Calculated properties

Calculations on neutral antisite Mn on the Bi sublattice in trigonal CaMn2Bi2 (P-3m1) (30-atom supercell) with r²SCAN yield a mean outward shift of the defect site's first shell of neighbours of -0.259 Å and a largest shift of a host atom of 0.287 Å.

With r²SCAN, we obtain for a neutral Al-on-N antisite (site 2 of 2) in Zr4AlN3 (P63/mmc) (48-atom cell) a mean outward shift of the defect site's first shell of neighbours of 0.205 Å and a largest shift of a host atom of 0.321 Å.

With r²SCAN, we obtain for a neutral vacancy on the Ta sublattice (site 6 of 7) in trigonal Ta7NbN4 (P3m1) (48-atom supercell) a mean outward shift of the defect site's first shell of neighbours of 0.030 Å and a largest shift of a host atom of 0.070 Å.

Calculations on neutral antisite Ca on the La sublattice in tetragonal CaLa4Se5 (I4/m) (30-atom supercell) with r²SCAN yield a mean outward shift of the defect site's first shell of neighbours of -0.069 Å and a largest shift of a host atom of 0.090 Å.